Computed values

formula; space group; system; method; result
(110) Mg3Sc4Ru surface; P4/mmm, #123; 11.4 Å film; BEEF-vdW; vacuum work function 3.69 eV
BaRa3Te4; Pm-3m; -; GGA-PBEsol; "average high-frequency dielectric constant 6.024; mean long-wavelength refractive index 2.454; birefringence (ne − no) 0.000"